First-principles data

formula	symmetry	system	method	remark	result
zinc-blende SiC	-	copper-on-carbon substitution, neutral, 3 unpaired electrons, 1e20 defects/cm³	PBEsol (partly with r2SCAN force constants) + T-matrix and Boltzmann transport	the same calculation in r2SCAN missed its lab check; leaves out scattering by the defect's spin or reorientation; from a small supercell, whose images affect the defect strongly	mean defect-induced phonon scattering rate at 2 THz 0.98 ns⁻¹; mean defect-induced phonon scattering rate at 3 THz 24 ns⁻¹; mean defect-induced phonon scattering rate at 4 THz 430 ns⁻¹; mean defect-induced phonon scattering rate at 6 THz 60 ns⁻¹; mean defect-induced phonon scattering rate at 8 THz 130 ns⁻¹; mean defect-induced phonon scattering rate at 12 THz 130 ns⁻¹
wurtzite GaN	P63mc	Pb on Ga's site, charge -1, no free-carrier scattering, 1e20 defects/cm³	HSE06 (partly with r2SCAN force constants) + T-matrix and Boltzmann transport	the same calculation in r2SCAN missed its lab check on dopants that give free carriers; the defect's scattering is probably a little low	mean defect-induced phonon scattering rate at 1 THz 0.56 ns⁻¹; mean defect-induced phonon scattering rate at 1.5 THz 7.1 ns⁻¹; mean defect-induced phonon scattering rate at 2 THz 230 ns⁻¹; mean defect-induced phonon scattering rate at 3 THz 82 ns⁻¹; mean defect-induced phonon scattering rate at 4 THz 58 ns⁻¹; mean defect-induced phonon scattering rate at 6 THz 75 ns⁻¹
ZnInGaO4	R3m	Ba on In's site, ordered model, charge -1, no free-carrier scattering, 1e20 defects/cm³	PBEsol (partly with r2SCAN force constants) + T-matrix and Boltzmann transport	the same calculation in r2SCAN missed its lab check on dopants that give free carriers; the defect's scattering is probably a little low; the real, disordered material conducts heat much less well	mean defect-induced phonon scattering rate at 0.5 THz 0.023 ns⁻¹; mean defect-induced phonon scattering rate at 1 THz 0.62 ns⁻¹; mean defect-induced phonon scattering rate at 1.5 THz 4.3 ns⁻¹; mean defect-induced phonon scattering rate at 2 THz 7.3 ns⁻¹; mean defect-induced phonon scattering rate at 3 THz 56 ns⁻¹; mean defect-induced phonon scattering rate at 4 THz 48 ns⁻¹
AlSb	F-43m	Hf on Al's site, charge +1, no free-carrier scattering, 1e20 defects/cm³	r2SCAN + T-matrix and Boltzmann transport	this method missed its lab check on dopants that give free carriers; the defect's scattering is probably a little low	mean defect-induced phonon scattering rate at 0.5 THz 0.25 ns⁻¹; mean defect-induced phonon scattering rate at 1 THz 9.3 ns⁻¹; mean defect-induced phonon scattering rate at 1.5 THz 160 ns⁻¹; mean defect-induced phonon scattering rate at 2 THz 81 ns⁻¹; mean defect-induced phonon scattering rate at 3 THz 52 ns⁻¹
β-Si3N4	P63/m	H on N's site, 2c (on the threefold axis) N site, charge -2, H relaxed off the site, like an interstitial beside a vacancy, no free-carrier scattering, 1e20 defects/cm³	r2SCAN + T-matrix and Boltzmann transport	this method missed its lab check on dopants that give free carriers; the defect's scattering is probably a little low; this method makes the pure crystal's conductivity far too high	mean defect-induced phonon scattering rate at 2 THz 1.2 ns⁻¹; mean defect-induced phonon scattering rate at 3 THz 7.7 ns⁻¹; mean defect-induced phonon scattering rate at 4 THz 20 ns⁻¹; mean defect-induced phonon scattering rate at 6 THz 120 ns⁻¹; mean defect-induced phonon scattering rate at 8 THz 140 ns⁻¹; mean defect-induced phonon scattering rate at 12 THz 150 ns⁻¹